## ZnInPS [R3m]
DFT-r2SCAN results
remark: signs depend on the cell's orientation
piezoelectric modulus d15: -0.4 pC/N
piezoelectric modulus d22: 0.8 pC/N
piezoelectric modulus d31: 0.3 pC/N
piezoelectric modulus d33: 0.7 pC/N

## Ba2BiSbO6 [C2/m], p-type conduction
HSE06+SOC results
600 K Seebeck coefficient when doped to 1e+18 carriers per cubic centimeter: 678 uV/K
600 K Seebeck coefficient when doped to 1e+19 carriers per cubic centimeter: 480 uV/K
600 K Seebeck coefficient when doped to 1e+20 carriers per cubic centimeter: 286 uV/K
600 K Seebeck coefficient when doped to 1e+21 carriers per cubic centimeter: 108 uV/K

## Ba2CaB6O12 [R-3]
DFT-r2SCAN results
static dielectric constant ε0: 7.2

## NiPdV2O8 [P-3m1]
r2SCAN+U results
lattice vibrational free energy at 50 K: 75 meV per atom
lattice vibrational free energy at 100 K: 74 meV per atom
lattice vibrational free energy at 200 K: 66 meV per atom
lattice vibrational free energy at 298 K: 51 meV per atom
lattice vibrational free energy at 600 K: -29 meV per atom
lattice vibrational free energy at 1000 K: -189 meV per atom